r2SCAN+rVV10 predicts that Hg4SSe2Te(101) surface (I-42m, No. 121) (top layer half a plane of Te, then Hg) has a surface energy per unit area of 0.4 J/m².